[DFT-PBE] Sr2AlMnO5F (space group Pmmm) (remark: not the ground state; doubtful): density of states within about 0.2 eV of the Fermi level = 0.076 states/eV per atom, spin polarisation near the Fermi level = 71.96 %
[DFT (r2SCAN)] BaLaCu2O6 (space group P4/mmm) (remark: doubtful): density of states within about 0.2 eV of the Fermi level = 0.255 states/eV per atom
[vdW-DF-cx] rock-salt LaSb (space group Fm-3m): density of states within about 0.2 eV of the Fermi level = 0.153 states/eV per atom, mean Fermi velocity = 5.319 10⁵ m/s
[DFT (LDA)] tetrataenite (NiFe), +0.75% axial strain in the [001] direction: density of states within about 0.2 eV of the Fermi level = 0.700 states/eV per atom, mean Fermi velocity = 4.111 10⁵ m/s, spin polarisation near the Fermi level = -32.34 %, largest spin moment on one atom = 2.550 μB; vs experimental value: unstrained Fe0.5Ni0.5 (alloy, Fm-3m): ordered moment 2.54 μB (single crystal, for Fe, 300 K, disordered, neutron scattering)
[DFT-PBEsol] B2 AgLi: density of states within about 0.2 eV of the Fermi level = 0.291 states/eV per atom, mean Fermi velocity = 8.910 10⁵ m/s
[DFT-PBEsol] TiMoCS (space group P-6m2): density of states within about 0.2 eV of the Fermi level = 0.457 states/eV per atom
[DFT-PBEsol] CrVBi₂ (space group P3̄m1, No. 164), biaxial ε_∥ = -0.8%, (0001) plane: density of states within about 0.2 eV of the Fermi level = 0.884 states/eV per atom, spin polarisation near the Fermi level = 55.32 %, largest spin moment on one atom = 2.980 μB, energy relative to the unstrained cell = 0.928 meV/atom, mean in-plane stress, positive in tension = -0.821 GPa
[DFT-PBEsol] TaMoSe2S2, sheet: density of states within about 0.2 eV of the Fermi level = 0.550 states/eV per atom
[DFT-PBEsol] PdIn₃ (space group Pm3̄m, No. 221) (remark: doubtful): density of states within about 0.2 eV of the Fermi level = 0.344 states/eV per atom, mean Fermi velocity = 10.89 10⁵ m/s
[PBE+D3(BJ)] ordered RuBr₁.₅I₁.₅ (space group Amm2, No. 38), biaxial ε_∥ = -1.2%, (100) plane: density of states within about 0.2 eV of the Fermi level = 0.768 states/eV per atom, energy relative to the unstrained cell = 0.962 meV/atom, mean in-plane stress, positive in tension = -0.440 GPa
[DFT-PBE] Mn6AgAlC2 (space group P4/mmm): density of states within about 0.2 eV of the Fermi level = 0.651 states/eV per atom, spin polarisation near the Fermi level = -13.62 %, largest spin moment on one atom = 3.015 μB
[TPSS] ordered Ta₀.₅Nb₀.₅WCN (space group Pmm2, No. 25): density of states within about 0.2 eV of the Fermi level = 0.131 states/eV per atom